With LAK with a full core hole on r2SCAN geometries, we obtain for an O atom (neighbours Ga at 1.85 Å (which has 4 O), Ga at 1.89 Å (4 O), In at 2.15 Å (6 O); 2.51 Å from the defect) at an O vacancy (charge +2; the missing O was bonded to 2 Ga and 1 Zn; nearest metals Zn at 1.6 Å, Ga at 2.3 Å, Ga at 2.3 Å, Ga at 2.6 Å and Ga at 3.2 Å) in amorphous InGaZnO4 (convolved with a 1 eV broadening function, energies calibrated on the observed peak of ZnO) (remark: such values missed their lab check; a learned potential made the glass) an onset of the O K-edge absorption (where the cross-section reaches 0.25 Mb) of 532.35 eV, a centroid of the O K-edge absorption (over 528 to 548 eV) of 538.51 eV, a peak energy of the O K-edge absorption (1st of 2 peaks) of 534.3 eV and a peak energy of the O K-edge absorption (2nd of 2 peaks) of 539.9 eV.